At the PBEsol on HSE06 geometries level, a vacancy of Mg next to a vacancy of O in MgO [Fm-3m] (charge -1, spin 1/2, about C4v symmetry, nucleus: Mg with 5 O at 2.04 to 2.09 Å, with the most spin) shows a magnesium-25 quadrupole coupling constant eQV_zz/h of 4.50 MHz and a Voronoi spin population of the atom of 0.167 electrons.